DFT results

Calculations on an O atom (bonded to 1 Ga and 2 Zn; 3.79 Å from the defect) at interstitial H (charge +1; as a hydroxyl; nearest metals Ga at 2.4 Å, Zn at 2.5 Å, Zn at 2.7 Å, Zn at 2.7 Å and Zn at 3.2 Å) in low-density a-InGaZnO$_4$ (ρ = 4.75 g/cm³) with HSE06 on r2SCAN geometries (remark: such values missed their lab check; a learned potential made the glass) yield a quadrupole coupling C_Q of ¹⁷O of 5.75 MHz.
Calculations on the (100) surface of tetragonal (P42/nmc) HfO2 (indexed on the primitive cell, with water at a chemical potential of -1.5 eV from a free molecule's energy at 0 K, lowest termination found) with r2SCAN+rVV10 (remark: this method missed its lab check) yield a surface energy of 1.59 J/m².
Calculations on the gas-phase reaction SiH3(OH) → SiH2(OH) + H with ωB97M(2)//PBE0-D3(BJ) yield a bond dissociation enthalpy at 298 K of 389.2 kJ/mol.
With LAK, we obtain for HgCd$_2$ (#139) (r2SCAN-relaxed structure) a ballistic conductance per area (across the (001) plane) of 0.658 ×10¹⁵ S/m², a ballistic conductance per area (across the (100) plane) of 0.653 ×10¹⁵ S/m², a ballistic conductance per area (across the (110) plane) of 0.666 ×10¹⁵ S/m², a ballistic conductance per area (across the (101) plane) of 0.677 ×10¹⁵ S/m² and a ballistic conductance per area (across the (111) plane) of 0.681 ×10¹⁵ S/m².
With r2SCAN+rVV10, we obtain for MoO2Cl2 adsorbed on a full inhibitor layer of acetic acid (bound by AcOH → C2H3O2* + ½ H2; 6.8 per nm²), less one molecule per cell, on clean (0001) facet of Co (A = 1.47 nm² per cell) (remark: the inhibitors move aside, over an unknown barrier) a shortest distance from the molecule's O to the surface's Co of 1.95 Å, a shortest distance from the molecule's Mo to the surface's Co of 2.60 Å, a height of the precursor's Mo above the undisturbed layer's top heavy atom of -1.6 Å and a net Bader charge of the adsorbed molecule of -0.89 e.
With HSE06-D3(BJ)//r2SCAN+rVV10, we obtain for the etch step F2(g) → F (on a further Si) + F (on a further Si and its neighbour Si), with the surface's Si-Si parted (the first reaction of F2 near the C-Si dimer bond of (*Si)2(*SiF)CF; C in place of the reacting Si atom) on Si(100)-(2×1):F with one F per dimer atom (simulation cell of 1.18 nm²) (remark: its k-points omit Γ, so the gap may be too wide) a computed gap of the thin slab with its surface states (before the step) of 1.84 eV, a highest occupied level of the slab (before the step, relative to vacuum) of -7.14 eV, a lowest unoccupied level of the slab (before the step, relative to vacuum) of -5.30 eV, a computed gap of the thin slab with its surface states (at the transition state) of 1.45 eV and a computed gap of the thin slab with its surface states (with the products adsorbed) of 1.75 eV.
Calculations on gallium replacing aluminum in corundum (Al$_2$O$_3$) (lowest formation energy configuration for each q) with r²SCAN (remark: not checked against measurements) yield a relaxation volume (charge 0) of 2.9 Å³, a slope of the formation energy with tensile biaxial strain in the (001) plane (charge 0) of -80 meV/% and a slope of the formation energy with tensile strain under uniaxial stress along [100] (charge 0) of -28 meV/%.
Calculations on the reaction In (second layer) + Ge (top layer) → In (top layer) + Ge (second layer) (direct exchange between the top two layers; the two bonded atoms swap places directly, with no adatom or vacancy to help) on clean Si(001)-2×1, with its top layer of Ge (2.36 nm² cell) with HSE06-D3(BJ)//r2SCAN+rVV10 (remark: not checked against measurements; its electronic state is in doubt) yield a reverse barrier of 1.52 eV.
Calculations on MoOF4 adsorbed on a full inhibitor layer of bis(dimethylamino)dimethylsilane (bound by SiMe2(NMe2)2 → SiC6H17N2* + ½ H2; 2.0 per nm²), less one molecule per cell, on clean (110) facet of Mo (10 Pa gas pressure, 1.54 nm² cell) with transition-state theory on rev-vdW-DF2//r2SCAN+rVV10 (remark: not checked against measurements; with estimated vibrations) yield a log10 of the equilibrium fractional coverage by the intact molecule, ignoring reactions (400 °C) of 0.0.
Calculations on gaseous ZnFI (name: fluoroiodozinc) with B2GP-PLYP-D3(BJ)//ωB97X-D3(BJ) (remark: not checked against measurements; probably a little low, as the bonds to iodine come out too short) yield a vertical electron affinity of 0.34 eV and an anion vertical detachment energy of 2.21 eV.
Calculations on a vacancy of O in hexagonal La2O3 (P-3m1) (in its lowest form at each charge) with HSE06 (remark: not checked against measurements) yield a change in formation energy at a hydrostatic volume change of -1.5% (charge 0) of 77 meV, a change in formation energy at a hydrostatic volume change of +1.5% (charge 0) of -82 meV, a change in formation energy at -2% biaxial strain in the (001) plane (charge 0) of 111 meV, a change in formation energy at +2% biaxial strain in the (001) plane (charge 0) of -115 meV, a change in formation energy at -1% strain under uniaxial stress along [100] (charge 0) of 11 meV and a change in formation energy at +1% strain under uniaxial stress along [100] (charge 0) of -8 meV.
Calculations on wurtzite AlN with Mg on 12.5% of the cation sites and Ti on 12.5% of the cation sites (stress-free, one quasi-random Al36Mg6Ti6N48 cell, uniform polarization reversal through the layered hexagonal structure) with r²SCAN (remark: not checked against measurements) yield a switching barrier of 118.9 meV per formula unit, an energy of the reversed state relative to the start, with the dopants left in place of -3.2 meV per formula unit and a spontaneous polarization (half the charge switched along c) of 126.2 μC/cm².
With PBE0-D3(BJ)//ωB97X-D3(BJ), we obtain for the gas-phase ion-pair formation e⁻ + Re(NMe2) → Re⁺ + NMe2⁻ + e⁻ (remark: not checked against measurements) a thermochemical threshold energy at 0 K of 9.41 eV.
Calculations on an O atom (neighbours Zn at 1.94 Å (which has 4 O), In at 2.16 Å (6 O), In at 2.21 Å (4 O), In at 2.22 Å (5 O); 2.89 Å from the defect) at an O vacancy holding two H (charge +1; as H2; the missing O was bonded to 2 In and 2 Zn; nearest metals In at 2.1 Å, Zn at 2.3 Å, In at 2.6 Å, Zn at 3.0 Å and Ga at 3.4 Å) in amorphous multicomponent oxide with In, Ga and Zn cations in a mole ratio of 1:1:2 with LAK on r2SCAN geometries (remark: a learned potential made the glass; it may ionize in a larger cell; this form is never the stable one in HSE06) yield a net s spin on the atom (in its PAW sphere) of 0.010 electrons and a net p spin on the atom (in its PAW sphere) of 0.050 electrons.
With r2SCAN on r2SCAN+rVV10 geometries, we obtain for a C atom (in C4H12N2Ti; bonded to 3 H and N; one of 4 alike) of the adsorbed product of the step O-H* + O-Ti(NMe2)3* → (O)2Ti(NMe2)2* + HNMe2 (earlier: Ti(NMe2)4 binds at O-H and loses NMe2 as HNMe2) on hydroxylated anatase TiO$_2$ (001) facet with 4.7 singly coordinated OH groups per nm² (areal coverage of 0.78 per square nanometer) (remark: the real surface's full reconstruction is left out; the product may have lower forms) a Bader charge of C (ground state) of 0.47 e, a Bader charge of C (with the core hole, counting its charge) of -0.75 e, an adsorbate's gain of Bader electrons with the core hole (which overstates the charge transfer) of 0.21 and a range of the initial-state C 1s shifts over the like atoms (highest less lowest) of 0.20 eV.
Calculations on a hydrogen interstitial complexed with a hydrogen interstitial in GaAs (charge 0, Cs but nearly D2d symmetry) with r²SCAN yield a bond length H-H (at the defect, 64-site cell, one k-point) of 0.749 Å and a net spin moment of 0 μB.
With transition-state theory on HSE06-D3(BJ)//r2SCAN+rVV10, we obtain for the etch step (*O)3Si(CH3) + H2O(g) → (*O)2Si(CH3)(OH) + *OH (H2O breaking the Si-O back bond) on α-cristobalite SiO2(101) with 4.9 single silanols per nm² (1.63 nm² cell) (remark: r2SCAN+rVV10 missed its lab check on barriers) a log10 of the rate of crossing the barrier in s⁻¹ (from the gas at 1 Torr, per free site, 25 °C) of -23.3, a log10 of the rate of crossing the barrier in s⁻¹ (from the gas at 1 Torr, per free site, 250 °C) of -12.5, a log10 of the rate of crossing the barrier in s⁻¹ (from the gas at 1 Torr, per free site, 600 °C) of -6.6, a log10 of the rate constant of crossing the barrier in s⁻¹ (from the adsorbed state, 25 °C) of -22.0, a log10 of the rate constant of crossing the barrier in s⁻¹ (from the adsorbed state, 250 °C) of -7.6 and a log10 of the rate constant of crossing the barrier in s⁻¹ (from the adsorbed state, 600 °C) of 0.0.
With r2SCAN+rVV10, we obtain for an inhibitor layer of 1,2-ethanedithiol (bound by ethanedithiol → C2H5S2* + ½ H2) on clean (111) facet of Cu (0.7 molecules per nm² in a 1.48 nm² surface cell) a work function of 4.21 eV.
Calculations on the gas-phase oxidative addition W(CO)5 + CH4 → WH(CH3)(CO)5 with ωB97X-D3(BJ) yield a reaction entropy at 298 K and 1 bar of -125.1 J/(mol K) and a zero-point contribution to the reaction enthalpy of -3.6 kJ/mol.
With r2SCAN+rVV10, we obtain for a (100)-oriented freestanding β-Ga$_2$O$_3$ (C2/m) film 4 cation layers thick (indexed with a = 12.2 Å, b = 3.0 Å, c = 5.8 Å, no adsorbates) (remark: not checked against measurements) an effective coordination number in cation layer 1 (counted from the surface, mean of both faces) of 4.5 and an effective coordination number in cation layer 2 (counted from the surface, mean of both faces) of 4.9.
Calculations on PtCl2(CO)2(g) + 2 SiH4(g) → PtSi(s) + SiCl2(g) + 2 CO(g) + 4 H2(g) with ωB97M-V with measured sublimation enthalpies and rev-vdW-DF2's formation energy of the solid (remark: this method missed its lab check) yield a reaction enthalpy at 298 K of -1.71 eV.
Calculations on CO adsorbed on Ir(111) precovered with 4.8 CH3C per nm² (1.03 nm² cell) with RPBE//rev-vdW-DF2 (remark: the same calculation in rev-vdW-DF2 missed its lab check on clean surfaces) yield an adsorption energy (negative if bound) of -1.53 eV and a change in adsorption energy from the clean surface (positive if weaker) of 0.27 eV.
Calculations on the reaction Mg(SH)$_2$(g) → Mg(SH)(g) + SH(g) with ωB97M-V//ωB97X-D3(BJ) (remark: not checked against measurements) yield a bond dissociation energy at 0 K of 3.62 eV.
With transition-state theory on optB88-vdW//r2SCAN+rVV10, we obtain for the reaction Mo(C6H6)2 → C12H11Mo* + H* (by C-H scission, on the surface's metal atoms) on bare TiN(100) (1.16 nm² cell, gas at 10 Pa) (remark: r2SCAN+rVV10 missed its lab check on sticking probabilities) a Arrhenius activation energy of the reaction from the adsorbed state (250 °C) of 1.07 eV and a log10 of the rate constant of the reaction from the adsorbed state in s⁻¹ (250 °C) of 2.1.
With RPBE on rescaled r2SCAN geometries (VASP), we obtain for Ag_Al at the (111) intrinsic stacking fault in Al (#225) (vs. its position in the bulk host) (remark: not checked against measurements) a site energy (1.2 Å from the fault's middle, in hexagonal stacking) of 0.012 eV, a site energy (3.5 Å from the fault's middle, in cubic stacking) of 0.038 eV and a site energy (5.8 Å from the fault's middle, in cubic stacking) of -0.023 eV.
With PBEsol (partly with r2SCAN force constants) + T-matrix and Boltzmann transport, we obtain for iron replacing silicon in beta-Si$_3$N$_4$ (orientation-averaged, defect charge -2, spin moment 4 μ$_B$, neglecting scattering by free electrons and holes) (remark: the same calculation in r2SCAN missed its lab check on dopants that give free carriers; the defect's scattering is probably a little low; leaves out scattering by the defect's spin or reorientation; may not be converged in the phonon mesh; this method makes the pure crystal's conductivity far too high; a defect's relative effect may be much too large; sensitive to a small gap between the defect's levels) a threshold defect concentration (lowering the lattice thermal conductivity at 300 K by 10%) of 2.9e+18 cm⁻³ and a threshold defect concentration (lowering the lattice thermal conductivity at 300 K by 50%) of 4.3e+19 cm⁻³.
Calculations on gaseous Ti(OMe)4 (name: tetramethoxotitanium) with PBE0-D3(BJ)//ωB97X-D3(BJ) (remark: not checked against measurements) yield a vertical ionization energy of 9.29 eV, an adiabatic ionization energy of 8.69 eV, an adiabatic electron affinity of 0.32 eV and an anion vertical detachment energy of 1.15 eV.
With a collision-limit estimate on CCSD(T)//PBE0-D3(BJ), we obtain for the gas-phase reaction As(NH2)3 → As(NH2)2 + NH2 (remark: not checked against measurements) a log10 of an upper bound on the high-pressure rate constant in s⁻¹ (200 °C) of -13.6, a log10 of an upper bound on the high-pressure rate constant in s⁻¹ (300 °C) of -8.0 and a log10 of an upper bound on the high-pressure rate constant in s⁻¹ (400 °C) of -4.0.
Calculations on interstitial W inside the layer in free-standing monolayer WS2 (2H) under 2% biaxial compression with rev-vdW-DF2 yield a most stable charge with Fermi level in mid gap of 0.00 e.
Calculations on the transition state of the gas-phase abstraction WF6 + SiH3 → WF5 + SiH3F (doublet path) with ωB97X-D3(BJ) yield a W-F distance (breaking bond) of 1.85 Å, a W-F Mayer bond order (breaking bond) of 1.03, a Si-F distance (forming bond) of 2.97 Å and a Si-F Mayer bond order (forming bond) of 0.00.
Calculations on the reaction Hf(MeCp)2Me(OMe) → Hf(MeCp)2(OMe)* + Me* (Hf(MeCp)2Me(OMe) = methoxo(methyl)bis(methylcyclopentadienyl)hafnium) at a full inhibitor layer of 3-hexyne (bound by hexyne → C6H9* + ½ H2; 3.2 per nm²), less one molecule per cell, on clean (0001) facet of Ru (A = 1.57 nm² per cell) with rev-vdW-DF2//r2SCAN+rVV10 (remark: not checked against measurements; an unconfirmed saddle) yield a transition-state energy (relative to the separated reactants) of 1.22 eV, an activation barrier (from the adsorbed state) of 1.73 eV and a shift of the transition-state energy by the inhibitor (inhibited less uninhibited surface, each at its best site) of 2.42 eV.
With RPBE//rev-vdW-DF2, we obtain for the reaction SiCl2N(C(CH3)(NCH3))(CH3)* → SiClN(C(CH3)(NCH3))(CH3)* + Cl* on Co/Si-terminated CoSi(100) (remark: not checked against measurements) a reaction energy (each species adsorbed separately) of 0.46 eV.